Calculated properties

| formula | space group | case | functional | result | measured |
|---|---|---|---|---|---|
| Bi₂In₂Se₅ | P3m1 | - | r²SCAN+rVV10 | volume per atom 29.3 Å³/atom | - |
| Ba₃Mo₂O₉ | R-3c | - | DFT (r2SCAN) | volumetric mass density 6.02 g/cc; decomposition energy (negative if stable) 8 meV/atom; cohesive energy (E_coh) 5.86 eV/atom | - |
| CaCd₂Se₄Zn | I-4 | - | r²SCAN+rVV10 | volumetric mass density 4.75 g/cc; decomposition energy (negative if stable) 120 meV/atom; cohesive energy (E_coh) 3.21 eV/atom | - |
| Cr₂Nb₄Si₅ | Ibam | - | DFT (r2SCAN) | volumetric mass density 6.42 g/cc; decomposition energy (negative if stable) 21 meV/atom; cohesive energy (E_coh) 5.62 eV/atom; D(EF) 0.56 per eV per atom | density 6.41 g/cm³ (Si5V6 type, X-ray density, X-ray diffraction) |
| BiMg₂Na₃O₆ | C2/m | - | r²SCAN+rVV10 | volumetric mass density 5.14 g/cc; decomposition energy (negative if stable) -16 meV/atom; cohesive energy (E_coh) 4.30 eV/atom | - |
| CScTa | R-3m | spin-orbit: if heavy | Eliashberg theory (on r²SCAN's linear response, with PBEsol's spin-orbit correction) | Tc (isotropic Migdal–Eliashberg) 0.0 K; anisotropic Eliashberg Tc (r2SCAN, with any spin-orbit correction) 0.0 K; λep 0.27; r2SCAN logarithmically averaged phonon energy ħω_log, with the spin-orbit coupling correction if any 26.6 meV; Sommerfeld constant from r2SCAN with any spin-orbit coupling correction included 2.82 mJ/(mol K²); electron–phonon coupling constant times mean square phonon energy (r2SCAN, including any spin–orbit correction) 473 meV² | - |
| Co7Pt | Fm-3m | - | DFT (r2SCAN) | shear modulus 100 GPa; elastic modulus 259 GPa | - |
| Tl2Pt3SnS6 | P-3m1 | - | DFT (r2SCAN) | volumetric mass density 7.67 g/cc; decomposition energy (negative if stable) -47 meV/atom; cohesive energy (E_coh) 4.11 eV/atom | - |